Cu4YCa2Ge4 (#12), Sr at the Ca position, 1 of 6 replaced; WC (remark: doubtful: it includes the strain energy of another functional's geometry); substitution energy E_sub: 0.51 eV
Cu3Pd4Mn (#123), Ag at the Cu position (site 2 of 3), 1 of 12 replaced; PBEsol (remark: not the ground state); substitution energy E_sub: 0.40 eV